compound & space group & experimental value & theory & shear modulus [GPa] & Young's modulus [GPa] \\
\hline
Sc$_2$Ni$_3$Ga$_5$ & Cmc2$_1$ & - & r2SCAN & 47 & 125 \\
monoclinic K$_2$TeBr$_6$ & P2$_1$/c & - & r²SCAN+rVV10 & 6 & 15 \\
ordered Mg$_{0.5}$Hg$_{0.5}$Te & I$\bar{4}$2d & - & r²SCAN+rVV10 & 13 & 35 \\
ZnNi$_9$O$_{10}$ & P$\bar{1}$ & - & r²SCAN+U & 104 & 267 \\
ordered BeTe$_{0.75}$Se$_{0.25}$ & I$\bar{4}$2m & - & r2SCAN & 46 & 111 \\
MgFeO(BO3) & Pnma & - & r²SCAN+U & 76 & 196 \\
NbCuSi & P4/nmm & - & r2SCAN & 108 & 275 \\
MnCoSi$_2$ & P2$_1$ & - & r2SCAN & 114 & 288 \\
BaCoSiO$_4$ & P6$_3$ & - & r²SCAN+U+rVV10 & 34 & 89 \\
KNaCdO$_2$ & C2/c & - & r2SCAN & 14 & 39 \\
zinc-blende AlAs & F$\bar{4}$3m & shear modulus 42.4 GPa, Young's modulus 116 GPa & r2SCAN & 45 & 113 \\
NiPtGe2 & P21/m & - & r2SCAN & 65 & 172 \\